Simulation summary

Crystal, Space group, Method, Bulk modulus B0 [GPa]
NaAgCl2, P4/mmm, MACE-MPA-0+D3(BJ) (machine-learned potential), 36